First-principles data

vanadium oxymonochloride [Pmmn, no. 59]
functional: r²SCAN+rVV10
mass density: 3.49 g/cm3
crystal binding energy relative to isolated atoms: 5.30 eV atom⁻¹
observed: density 3.45 g/cm³ (TiOCl type, single crystal, calculated from lattice constants, X-ray)

RePN$_4$ [I$\bar{4}$, no. 82]
functional: r²SCAN+rVV10
ΔE$_f$: 0.0 eV atom⁻¹

ZnPt(CN)$_3$ [P2$_1$/m, no. 11]
functional: r2SCAN meta-GGA
ΔE$_f$: 0.3 eV atom⁻¹

KCoAsO4 [R-3]
functional: r2SCAN meta-GGA
ΔE$_f$: -1.6 eV atom⁻¹